Simulation summary

According to r2SCAN, tetragonal Ti$_3$Ge (space group I$\bar{4}$) has a G of 64 GPa and a Young's modulus (Y) of 165 GPa.
At the r2SCAN+rVV10 level, Ba2TaAs3 (space group C2/c) shows a bulk modulus B$_0$ of 41 GPa.
According to r2SCAN, tetragonal Re$_5$Al$_8$ (space group I4/mmm) has a formation energy per atom of -0.2 eV/atom.
According to r2SCAN, tetragonal Mg$_6$Zn$_5$In$_2$Sb$_2$O$_{18}$F$_2$ (space group I$\bar{4}$) has an average volume per atom of 11 Å^3/atom.